DFT results

tetragonal zircon BiO₄V by DFT-PBEsol => isotropic shear modulus 36.8 GPa, isotropic Young's modulus 100 GPa, isotropic Poisson's ratio 0.362, elastic constant C11 198 GPa, elastic constant C12 44.7 GPa, elastic constant C13 89.0 GPa